Computed values

CsCl-type cesium iodide, spin polarization neglected by r²SCAN -> calculated density 4.40 g/cm^3, cohesive energy (E<sub>coh</sub>) 2.75 eV per atom; vs experimental value: CsI (Pm-3m): density 4.51 g/cm³ (298 K, unactivated), cohesive energy 128.3 kcal/mol (298 K)
NiSnS (P2<sub>1</sub>3) by r²SCAN -> calculated density 6.83 g/cm^3, signed distance to the hull of all other phases (positive above) -12 meV/atom, cohesive energy (E<sub>coh</sub>) 4.04 eV per atom
MgTi(PO<sub>4</sub>)<sub>2</sub> (Pmc2<sub>1</sub>) by r2SCAN+U -> calculated density 3.15 g/cm^3, signed distance to the hull of all other phases (positive above) 42 meV/atom
S8O (Pca21) by r2SCAN+rVV10 -> calculated density 2.17 g/cm^3, signed distance to the hull of all other phases (positive above) 48 meV/atom, cohesive energy (E<sub>coh</sub>) 3.18 eV per atom; vs experimental value: density 2.13 g/cm³